First-principles data

When InTi (P4/mmm) is calculated with HSE, the density of electronic states g(E) within roughly 0.2 eV on either side of the Fermi level is 0.508 states/eV per atom and the ⟨v_F⟩ is 5.429 10⁵ m/s. We ran GGA-PBEsol on TiHg (P4/nmm) (remark: doubtful) and found that its density of electronic states g(E) within roughly 0.2 eV on either side of the Fermi level is 0.802 states/eV per atom and its ⟨v_F⟩ is 3.459 10⁵ m/s. When LaAgAs (P-6m2) is calculated with HSE, the density of electronic states g(E) within roughly 0.2 eV on either side of the Fermi level is 0.603 states/eV per atom and the ⟨v_F⟩ is 4.069 10⁵ m/s. We ran HSE on PdV5 (Cmmm) (ε = -2.25% along [001], all other strain components zero) and found that its density of electronic states g(E) within roughly 0.2 eV on either side of the Fermi level is 0.579 states/eV per atom. When LaO4Sr (Cm) (+2.25% biaxial (100) strain at constant perpendicular cell length) is calculated with TPSS (remark: doubtful: the average over energy may be far from the value at the Fermi level itself, and can even change the other way), the density of electronic states g(E) within roughly 0.2 eV on either side of the Fermi level is 1.156 states/eV per atom. When GaIn3P2Sb2 (R3m) (ε_biax = +1.2% in the (0001) plane) is calculated with AM05, the density of electronic states g(E) within roughly 0.2 eV on either side of the Fermi level is 0.039 states/eV per atom. We ran r²SCAN+SOC on Sc4Au3In (R-3m) and found that its density of electronic states g(E) within roughly 0.2 eV on either side of the Fermi level is 0.656 states/eV per atom. We ran GGA-PBEsol on W2GaC (R3m) and found that its density of electronic states g(E) within roughly 0.2 eV on either side of the Fermi level is 0.615 states/eV per atom and its ⟨v_F⟩ is 4.518 10⁵ m/s.